r2SCAN+rVV10 predicts that initially bare Ge(100), with buckled dimers (p(2×2)), after adsorbing 0.8 HBr per nm² (1.28 nm² cell) (remark: from a provisional projection) has a mean ICOHP in the starting surface of the germanium–germanium back bonds that remain intact, surface Ge subsequently bonded to 1 added Br of -4.58 eV and a back-bond strength as mean ICOHP after modification, intact Ge–Ge bonds of surface Ge bonded to 1 added Br of -4.95 eV.

ωB97M-V//ωB97X-D3(BJ) gives gaseous Ta(NtBu)(OH)3 (name: (tert-butylimido)trihydroxotantalum) (remark: not checked against measurements; the ion is at best metastable) an adiabatic electron affinity of -0.32 eV and a vertical detachment energy of the anion of 1.06 eV.

LC-ωPBE-D3(BJ)/SMD//B3LYP-D4 predicts that the aqueous cleavage of the Si-O bond of Si(CH3)2-O in the ring Si(CH3)2O(SiH2O)2 (a cluster model of a low-k organosilicate) by OH⁻ (3 additional explicit water molecules, 1 M etchant, associative mechanism) (remark: this method missed its lab check) has a Gibbs free energy of activation ΔG‡ at 25 °C for the greatest climb from the reactants or any previously reached minimum of 66.0 kJ mol⁻¹ and a log10 of the pseudo-first-order Eyring rate constant per bond in s⁻¹ at 25 °C and 1 mol/L etchant of 1.2.

r2SCAN + T-matrix and Boltzmann transport predicts that substitutional Zr in diamond (carbon) (zero net charge) (remark: this method missed its lab check) has a lattice thermal conductivity κL (300 K, 1e17 defects/cm³) of 2310 W/(m·K), a lattice thermal conductivity (LTC) with 1 × 10^18 defects/cm^3 at T = 300 K of 2110 W/(m·K), a phononic thermal conductivity at 300 K with 1 × 10¹⁹ defects per cubic centimetre of 1320 W/(m·K) and a lattice thermal conductivity at 300 K for a defect concentration of 1 × 10²⁰ cm⁻³ of 409 W/(m·K).